Simulation summary

crystal	space group	system	theory	remark	result
cubic GaAs	-	complex formed by an O-for-As substitution and an O-for-As substitution, q = +2	r²SCAN	such values missed their lab check, which had only other elements; one k-point can split like atoms by about 0.3 eV	Ga 2p XPS binding energy shift from the pristine host (initial-state approximation, one atom 1.2 Å away from the defect center) 1.35 eV; Ga 2p ΔBE (initial state, defective minus perfect crystal, 4-atom average at 2.8 Å from the defect center) 0.89 eV; Ga 2p ΔBE (initial state, defective minus perfect crystal, 2-atom average at 4.9 Å from the defect center) 0.99 eV
hexagonal GaN	-	complex formed by H in an interstitial position and a Ge-for-Ga substitution, q = 0	r²SCAN	such values missed their lab check, which had only other elements	Ga 2p ΔBE (initial state, defective minus perfect crystal, 2-atom average at 2.4 Å from the defect center) -0.07 eV; Ga 2p ΔBE (initial state, defective minus perfect crystal, 2-atom average at 2.7 Å from the defect center) 0.14 eV; Ga 2p ΔBE (initial state, defective minus perfect crystal, 2-atom average at 3.4 Å from the defect center) 0.03 eV; Ga 2p XPS binding energy shift from the pristine host (initial-state approximation, one atom 3.5 Å away from the defect center) 0.00 eV; Ga 2p XPS binding energy shift from the pristine host (initial-state approximation, one atom 4.0 Å away from the defect center) 0.11 eV
β-Ga₂O₃	C2/m, No. 12	complex formed by a native O interstitial and a native O interstitial, charge state 0, at the O site coordinated by 3 Ga at 1.84–1.94 Å	r²SCAN	such values missed their lab check, which had only other elements	Ga 2p XPS binding energy shift from the pristine host (initial-state approximation, one atom 2.0 Å away from the defect center) -0.17 eV; Ga 2p ΔBE (initial state, defective minus perfect crystal, 2-atom average at 2.4 Å from the defect center) 0.12 eV; Ga 2p XPS binding energy shift from the pristine host (initial-state approximation, one atom 3.7 Å away from the defect center) -0.10 eV; initial-state ΔE_B(Ga 2p), defective minus perfect crystal, for a single atom 3.8 Å from the defect centre (lower signed value of 2 site types there) -0.09 eV; initial-state Ga 2p core-level shift (CLS, binding-energy scale) from pristine bulk for one atom in the shell 3.8 Å from the defect center, higher in value of the shell's 2 site classes 0.13 eV; Ga 2p XPS binding energy shift from the pristine host (initial-state approximation, one atom 3.9 Å away from the defect center) 0.11 eV
InGaZnO₄	P2/m, No. 10	zinc–oxygen divacancy, host with row-type Ga–Zn order, defect in charge state 0 on the O site (neighbors: 2 Ga at 1.88–2.15 Å, 2 Zn at 1.97 Å)	r²SCAN	such values missed their lab check, which had only other elements	Ga 2p XPS binding energy shift from the pristine host (initial-state approximation, one atom 2.7 Å away from the defect center) 0.32 eV; Zn 2p XPS binding energy shift from the pristine host (initial-state approximation, one atom 2.7 Å away from the defect center) 1.05 eV; Ga 2p XPS binding energy shift from the pristine host (initial-state approximation, one atom 2.8 Å away from the defect center) 0.94 eV; Ga 2p XPS binding energy shift from the pristine host (initial-state approximation, one atom 3.4 Å away from the defect center) -0.37 eV; Zn 2p XPS binding energy shift from the pristine host (initial-state approximation, one atom 3.4 Å away from the defect center) -0.39 eV; Zn 2p XPS binding energy shift from the pristine host (initial-state approximation, one atom 4.1 Å away from the defect center) -0.30 eV